Calculated properties

SevenNet-0 (machine-learned potential) predicts that a neutral O_i center in AuPt5Ca6 in Immm, orthorhombic (24-atom supercell, referenced to the pure elements) has a defect formation energy of -1.49 eV.
HSE06 hybrid DFT gives a neutral Vac_Se center (next to 1 Cd and 3 Hg) in Hg2Cd3Se2Te3 in Cm, monoclinic (30-atom supercell, referenced to the pure elements) (remark: doubtful: it includes the strain energy of another functional's geometry) a defect formation energy of 1.70 eV.
r2SCAN meta-GGA gives Co2VHfSi2 in Pmn21, orthorhombic a ΔE_f of -0.66 eV atom⁻¹.
r2SCAN+rVV10 gives RhLa2As2 in P63/mmc, hexagonal a D(E) averaged from about 0.2 eV below to about 0.2 eV above E_F of 0.648 states/eV per atom.
PET-OMat-S (machine-learned potential) predicts that AlInSe2 in R3m, rhombohedral has a Hill shear modulus of 23.41 GPa, a Hill Young's modulus E_H of 59.97 GPa, an elastic tensor component C11 of 82.25 GPa, an elastic tensor component C12 of 30.73 GPa, an elastic tensor component C13 of 25.42 GPa and an elastic tensor component C33 of 82.42 GPa.
DFT (PBEsol) gives a vanadium dopant on a Hf site in HfLa2CaO6 in R3, rhombohedral (1-in-4 replacement) (remark: doubtful: two programs disagree under PBEsol) an energy of substitution of 3.62 eV.
LDA+SOC gives ScYMg14 in P4/mmm, tetragonal a D(E) averaged from about 0.4 eV below to about 0.4 eV above E_F of 0.530 states/eV per atom.
DFT-LDA gives the MgBaF4(010) surface in Cmc21, orthorhombic (21.9 Å thin film) an E_vac − E_CBM of 1.79 eV.
HSE06 hybrid DFT predicts that the Ta2HfN(100) surface in P4/nmm, tetragonal (9.8 Å thin film) has a D(E) averaged from about 0.2 eV below to about 0.2 eV above E_F of 0.584 states/eV per atom.
HSEsol+SOC gives the (100) surface of Zr2NiCu in P21/m (9.9 Å film) a work function Φ of 3.91 eV.
optPBE-vdW predicts that Pd4Fe in I4/m, tetragonal has a net magnetization of 0.88 μB per atom.
MACE-MPA-0+D3(BJ) (machine-learned potential) gives Be2GeSiAsP3 in P1 a volume per atom of 17.2 Å³/atom.
r2SCAN meta-GGA predicts that a neutral O vacancy (next to 1 Cr) in Ba2CaCr2O6 in I4/mmm (44-atom cell) has an avg. 1NN radial relaxation around the defect (+ outward, − inward) of 0.195 Å and a largest host-atom relaxation distance of 0.195 Å.
HSE06 hybrid DFT predicts that the AuTaHf2(110) surface in P4/mmm, tetragonal (11.8 Å thin film) has a D(E) averaged from about 0.2 eV below to about 0.2 eV above E_F of 0.560 states/eV per atom.
r2SCAN meta-GGA gives the CoNb2Si2(100) surface in C2/m, monoclinic (8.4 Å thin film) a D(E) averaged from about 0.2 eV below to about 0.2 eV above E_F of 0.585 states/eV per atom.
PET-OMat-S (machine-learned potential) gives the Al4Ag5(100) surface in I4/mmm, tetragonal (8.7 Å thin film) a surface energy γ of 0.92 J m-2.